Simulation summary

| compound | case | theory | remark | defect formation energy, E_F set by the metal electrode, μ from the total energy of the F2 molecule [eV] |
|---|---|---|---|---|
| F interstitial in a TiN(001)/monoclinic HfO2(010)/TiN(001) stack containing 7.5 additional O per nm² | at interface 1, 0.6 Å away from the last atomic plane of the electrode, 9.4×10¹³ cm⁻² | HSE06 | one site in one model; includes a wider rearrangement of the stack; not checked against measurements | -2.76 |